First-principles data

α-cristobalite SiO₂(101) with single silanols (one OH per surface Si) at 4.9 per nm², reaction O-Mg(C5H5)* + O3 → O-Mg(C5H5O3)* (oxidant's insertion; following O-H* + MgCp2 → O-Mg(C5H5)* + CpH; the grafted Mg is bonded to one O and one OH of the surface), 1.63 nm² cell by rev-vdW-DF2//r2SCAN+rVV10 (remark: not checked against measurements; a barrierless path may exist; a higher saddle may lie on the way; a spin crossing wasn't calculated; one determinant describes ozone poorly; other bonds change too; the saddle covers only part of the step; the saddle may be that of another motion) → forward barrier from the beginning of the reaction path 0.00 eV, apparent barrier referenced to separated reactants -2.04 eV